GaF3(01-12) at its fivefold site, reaction Ga* + 3 F* + HBr(g) → Ga vacancy + GaF2Br(g) + HF(g) at a top Ga atom (originally bonded to 5 F), 2.01 nm² cell
functional: rev-vdW-DF2//r²SCAN+rVV10
remark: r2SCAN+rVV10 missed its lab check on which materials etch
overall reaction energy per atom removed: 3.18 eV

monoclinic ZrO2 (P21/c), Pb on Zr's site, charge -1, spin 1/2, about C1 symmetry, nucleus: Pb with 7 O at 2.17 to 2.48 Å, part of the defect and with the most spin
functional: PBEsol on HSE06 geometries
remark: this charge is never the stable one
net spin on the atom (in its Voronoi cell): 0.285 electrons

2H-aluminum nitride, Si substituting for N (SiN), orientation-averaged, defect charge +1, spin moment 2 μ_B, neglecting scattering by free electrons and holes
functional: r²SCAN + T-matrix and Boltzmann transport
remark: this method missed its lab check on dopants that give free carriers; the defect's scattering is probably a little low; leaves out scattering by the defect's spin or reorientation
threshold defect concentration (lowering the lattice thermal conductivity at 300 K by 10%): 1.5e+18 cm⁻³
threshold defect concentration (lowering the lattice thermal conductivity at 300 K by 50%): 2.5e+19 cm⁻³

hafnon (hafnium orthosilicate), La–H defect pair (La_Hf–H_i), charge +2, spin 1, about C1 symmetry, nucleus: H with 1 O at 0.99 Å and 1 La at 2.65 Å, part of the defect, 6.68 Å from the atom with the most spin
functional: PBEsol on HSE06 geometries
remark: the defect's images may have set the spin's place
isotropic ¹H hyperfine coupling a: -0.06 MHz
axial ¹H hyperfine coupling b (A∥ = a + 2b): 0.17 MHz
net spin on the atom (in its Voronoi cell): 0.000 electrons

pre-reaction complex for the gas-phase abstraction reaction InF3 + GeH3 → InF2 + GeH3F, spin doublet
functional: r²SCAN-D4//ωB97X-D3(BJ)
remark: not checked against measurements
enthalpy at 298 K relative to the separated reactants: -58.9 kJ/mol

layered hexagonal phase of Zn0.67Mg0.33O with indium on 8.33% of the cation sites and a compensating cation-vacancy concentration of 4.17% of those sites, constrained to stay flat, 0 GPa, Zn26Mg16In4O48 quasirandom supercell, single configuration
functional: DFT (LDA)
remark: not checked against measurements
lattice constant a: 3.442 Å
lattice constant c: 4.315 Å

*SiH3CH3 decomposition to *CH3 + *SiH3 over the Si-terminated (110) facet of Mo3Si already covered by 8.9 Cl adatoms per nm², slab cell with a surface area of 1.35 nm²
functional: RPBE//rev-vdW-DF2
remark: the layer rearranges into a higher form than its reference, and a lower one may exist
activation barrier from the adsorbed reactant: 4.38 eV
reverse activation barrier from the separately adsorbed products: 1.26 eV
energy of the transition state relative to the gas-phase reactant: 4.44 eV

Ga-Zn-O in the amorphous phase (Ga:Zn at. ratio 5:1), Zn atom (bonded to 5 O; to 4 O without the defect; 2.95 Å from the defect) at interstitial H (charge -1; as a hydroxyl; nearest metals Ga at 2.4 Å, Ga at 2.6 Å, Zn at 2.6 Å, Ga at 2.7 Å and Zn at 2.9 Å)
functional: HSE06 on r²SCAN geometries
remark: such values missed their lab check; a learned potential made the glass; metals trap two of the electrons; includes a lasting rearrangement of the glass; the sign means little, as η is near 1
quadrupole coupling C_Q of ⁶⁷Zn: -20.2 MHz

rhombohedral PZT 50/50 (R3m), Pd substituting for Zr (PdZr)
functional: DFT-r2SCAN
remark: this charge state isn't settled
Bader charge of the Pd atom (defect charge +5): 1.53 e
Bader charge of the Pd atom (defect charge 0): 1.50 e
Bader charge of the Pd atom (defect charge -2): 1.06 e
Bader charge of the Pd atom (defect charge -4): 0.20 e

TaN(001)/a-HfO2/TaN(001) MIM structure with 4.8 added oxygen atoms per nm², added Si atom (bonded to 4 O at 1.60 to 1.68 Å; 3.0 Å into the amorphous HfO2 from the electrode's outer plane) at Si on Hf's site (3.0 Å into the amorphous HfO2 from the electrode's outer plane) in a stack
functional: PBEsol ΔSCF on r²SCAN geometries
remark: atoms' shifts narrowly missed their lab check; one small model of the interface; the stack has a lower, rebuilt form; includes a wider rearrangement of the stack; the oxide's binding energies are probably too high
core-level Si 2p binding energy (from the Fermi level, calibrated to one measured line): 102.79 eV

HZO (Pc), C substituting for O (CO), on the O sublattice with 2 Hf and 2 Zr neighbours, average bond length 2.19 Å, total magnetization 1 μB for q = +3 and 0 μB for q = +2
functional: DFT-HSE06
remark: it has rearranged away from the named sites; the host also self-traps holes; such values missed their lab check
emission width at 0 K (hole capture at charge +2): 0.51 eV

AlAs (F-43m), recoiling Al atom, bonded to 4 As, 144-atom cell at 0 K, kicked along [0.27 -0.77 1], 48° from pointing at a bonded neighbour, on a line that passes 1.0 Å from the Al atom 3.9 Å ahead, one trajectory after a recoil of 10.9 eV
functional: r²SCAN molecular dynamics
potential energy over the perfect crystal's (at 3.84 fs): 0.49 eV
potential energy over the perfect crystal's (at 5.14 fs): 0.84 eV
potential energy over the perfect crystal's (at 7.82 fs): 1.71 eV
potential energy over the perfect crystal's (at 10.64 fs): 2.63 eV
potential energy over the perfect crystal's (at 16.74 fs): 3.50 eV
potential energy over the perfect crystal's (at 24.86 fs): 3.83 eV

ferroelectric orthorhombic hafnia, Si–O defect pair (Si_Hf–O_i), charge -1, spin 1/2, about C1 symmetry, nucleus: O with 3 Hf at 2.03 to 2.14 Å, 4.55 Å from the atom with the most spin
functional: DD-PBE0 on HSE06 geometries
remark: this charge is never the stable one; the electron may be partly the host's own
isotropic ¹⁷O hyperfine coupling a: -4.35 MHz
axial ¹⁷O hyperfine coupling b (A∥ = a + 2b): -3.15 MHz
quadrupole coupling eQVzz/h of ¹⁷O: 1.79 MHz
net spin on the atom (in its Voronoi cell): 0.017 electrons

ZrAl (Cmcm), Cl at a vacancy of Al near Al on Zr's site
functional: RPBE
remark: not checked against measurements; may depend on the cell's size
formation energy relative to that of off-center Cl on Zr's site: -0.73 eV

bare CoSi2(111), ending in a Si-Co-Si trilayer, I atom (bonded to Ti, and to Si of the surface) of intact adsorbed TiI4, coverage 0.91 per nm²
functional: r²SCAN+rVV10
remark: partly dissociated, with a bond stretched by over 18%; at best metastable, as a reacted form is lower
bond length I-Ti: 2.70 Å
bond length I-Si (to the surface): 2.83 Å
height above the adsorbate-free surface's top heavy atom: 2.8 Å

clean (0001) surface of cobalt, O atom (bonded to O, and to Co of the surface; one of 2 alike) of intact adsorbed O3, adsorbed at an areal density of 1.19/nm²
functional: r²SCAN on r²SCAN+rVV10 geometries
remark: at best metastable, as a reacted form is lower
Bader charge of O (ground state): -0.46 e
Bader charge of O (with the core hole, counting its charge): -0.33 e
local spin moment of O (ground state): 0.21 μB
local spin moment of O (with the core hole): 0.02 μB
adsorbate's gain of Bader electrons with the core hole (which overstates the charge transfer): 0.78

amorphous InGaZnO4, reaction Zn-O + H2S → Zn-SH + H-O of one molecule with one Zn-O bond, at one 1.92 Å bond picked as typical, with the attacked Zn bonded to 4 O, and the leaving O to 1 Ga, 1 Zn and 1 In at angles of 110° and 113° to the bond, in the product
functional: r²SCAN+rVV10
remark: a learned potential made the glass; other bonds change too
Bader charge of the attacked Zn: 1.23 e
Bader charge of the leaving O: -1.30 e
Bader charge of the molecule's S: -0.58 e
Bader charge of the transferred H: 0.63 e

Cl-adsorbed Si(111) (θ = 7.8 Cl/nm², clean starting surface: 2×2 with adatoms and rest atoms), reaction 1/2 Cl2(g) → Cl(surface), 1.53 nm² slab cell
functional: HSE06//r²SCAN+rVV10
remark: r2SCAN+rVV10 missed its lab check on metals; a rebuilt layer, which a real surface needn't reach
mean reaction energy (from zero up to this coverage): -2.54 eV
mean reaction energy (from 5.2 per nm² up to this coverage): -2.44 eV

bilayer of WSSe (Se-W-S from the bottom) on WSSe (S-W-Se from the bottom) with its upper layer shifted 5/12 of the cell's long diagonal from AbA AbA stacking, at -2% biaxial strain, sites lettered from the bottom, anions in capitals, AbA BcB is at 1/3
functional: r²SCAN+rVV10
remark: not checked against measurements
energy relative to AbA BcB stacking: 6.57 meV per unit cell
interlayer spacing between the facing atomic planes: 3.410 Å
electrostatic potential step (vacuum above minus below): -18.4 mV

a single Ir adatom on monolayer MoSe2
functional: r²SCAN+rVV10
remark: this method missed its lab check on barriers
hopping diffusion barrier in the easiest direction: 1.179 eV

α-cristobalite SiO2(101) at 4.9 NH2/nm², etch step (*O)2SiF2 + H2O(g) → (*O)SiF2(OH) + *OH (H2O breaking the Si-O back bond; once the site has reacted with 1 HF), A_cell = 1.63 nm²
functional: r²SCAN+rVV10
remark: the surface is metastable, as it has a lower form; charges from the smooth valence density
total Bader charge of the atoms that came from the gas (with the products adsorbed): -0.13 e

hexagonal lanthana, Sr–Y defect pair (SrLa–YLa), charge 0, spin 1/2, about C1 symmetry, nucleus: O with 1 Y at 2.24 Å, 1 Sr at 2.45 Å, 2 La at 2.45 to 2.68 Å and 1 O at 2.49 Å, 2.49 Å from the atom with the most spin
functional: DD-PBE0 on HSE06 geometries
remark: a lower, rearranged state exists
isotropic ¹⁷O hyperfine coupling a: -42.2 MHz
axial ¹⁷O hyperfine coupling b (A∥ = a + 2b): -60.5 MHz
quadrupole coupling eQVzz/h of ¹⁷O: -7.18 MHz
net spin on the atom (in its Voronoi cell): 0.387 electrons

amorphous In-Ga-Zn oxide (In:Ga:Zn = 1:1:2), O atom (bonded to 1 In, 1 Ga and 2 Zn; 2.50 Å from the defect) at an O vacancy holding two H (charge 0; as two H on metals; the missing O was bonded to 1 In, 1 Ga and 2 Zn; nearest metals In at 2.1 Å, Zn at 2.1 Å, Zn at 2.1 Å, Ga at 2.5 Å and Zn at 3.4 Å)
functional: DFT-r2SCAN
remark: such values missed their lab check; a learned potential made the glass
quadrupole coupling C_Q of ¹⁷O: -2.76 MHz
field-gradient asymmetry η: 0.79

cubic silicon carbide (F-43m), vanadium on the silicon sublattice at the Si-core 30° Shockley partial dislocation, Burgers vector 1/6⟨112⟩, line along ⟨110⟩, glide plane (111), core structure: glide set, with its core atoms paired along the line, one defect per 12.3 Å of line
functional: DFT-r2SCAN
remark: this method missed its lab check in Si
binding energy to the dislocation (positive if they attract, Fermi level 0.49 eV above the valence band): 0.46 eV
binding energy to the dislocation (positive if they attract, Fermi level 1.72 eV above the valence band): 0.66 eV